With PBEsol, we obtain for Si: the Si(001) surface with 1 B, 1 Cl and 2 H added, structure f0a3e0 a net change in energy since the start of -0.05 eV.